Task: estimate the HSE06 on r2SCAN geometries result for a Zn atom (neighbours O at 1.88, 2.12 and 2.12 Å; H at 1.57 Å; nearest metal In at 2.83 Å; 1.57 Å from the defect) at an O vacancy holding one H (charge 0; as H on metal; the missing O was bonded to 3 In and 1 Zn; nearest metals In at 1.9 Å, In at 2.4 Å, Zn at 2.5 Å, In at 2.6 Å and Zn at 3.6 Å) in In-Ga-Zn oxide (amorphous, 4:2:3 metal atomic ratio) (remark: not checked against measurements; a learned potential made the glass; it may ionize in a larger cell; the isotropic part lacks core polarization; this form is never the stable one in HSE06).
Answer: ⁶⁷Zn isotropic hf coupling 49.0 MHz, ⁶⁷Zn hyperfine coupling A_xx (smallest-magnitude principal value) 46.3 MHz, intermediate-magnitude principal value of the ⁶⁷Zn hyperfine tensor 47.5 MHz and ⁶⁷Zn hyperfine principal value (largest in magnitude) 53.2 MHz

Q: What does ωB97X-D3(BJ) give for gaseous Rh(CH3S)Cl2?
A: The molecular dipole moment is 3.13 D.

Task: estimate the r2SCAN + T-matrix and Boltzmann transport result for a Ru substitutional (RuC) in cubic diamond (C) (charge state +1, 1 unpaired electron, free-carrier scattering neglected) (remark: this method missed its lab check on dopants that give free carriers; leaves out scattering by the defect's spin or reorientation; rough, as it's largely extrapolated to long waves; rough, as its electronic state depends on the k-points; sensitive to a small gap between the defect's levels).
Answer: phonon thermal conductivity at room temperature and a defect density of 1 × 10²¹ cm⁻³ 116 W m⁻¹ K⁻¹

Task: estimate the rev-vdW-DF2 result for atomic fluorine incorporated interstitially just below the Si-terminated (021) facet of ZrSi₂ (axes c < a < b, the most weakly bound atom of an adsorbed layer of 9.8 F atoms/nm² (6 per cell), with the others left on the surface, most stable site up to 2.58 Å deep) (remark: metastable, as a structure with a displaced host atom lies lower).
Answer: lowest of the three F normal-mode frequencies in a rigid host 212 1/cm, frequency ν of the second stiffest of the three localized F modes with the host held fixed 280 1/cm and highest of three vibrational eigenfrequencies with only the F atom free to move 501 1/cm